{"compound": "CrRu2", "space_group": "C2/m", "system": "+2.4% biaxial strain in the (001) plane", "method": "r2SCAN", "d_max from Ru to its first coordination shell [Å]": 2.736, "relative change in the (001) interplanar spacing [%]": -1.939}
{"compound": "tetragonal LaVMnP2", "space_group": "I-4m2", "method": "r2SCAN", "remark": "doubtful", "E_form [eV/atom]": -1.12}
{"compound": "B2 PuTe", "method": "HSE06", "DOS within ~0.2 eV of EF [states/eV per atom]": 0.426, "spin polarisation near the Fermi level [%]": 99.85, "largest local spin magnetic moment μ_spin [μB]": 5.591}
{"compound": "trigonal Ti2WPt3", "space_group": "P3m1", "system": "at 9 GPa", "method": "MACE-MPA-0 (machine-learned potential)", "V/N [Å³/atom]": 15.2}
{"compound": "hexagonal InGaSeTe", "space_group": "P-6m2", "method": "BEEF-vdW", "E_form [eV/atom]": -0.40}
{"compound": "Cs3TaO4", "space_group": "I-42m", "method": "rSCAN", "hole conductivity effective mass (directional harmonic mean) [m0]": 2.606}
{"compound": "tetragonal V3Ru2", "space_group": "P4/mmm", "system": "+2% biaxial strain in the (110) plane", "method": "r2SCAN+rVV10", "computed Eg [eV]": 0.00}
{"compound": "VO2", "space_group": "Fm-3m", "method": "rSCAN", "computed Eg [eV]": 0.00, "measured": "VO2 (monoclinic): band gap = 0.7 eV (semiconducting phase below 67 C)"}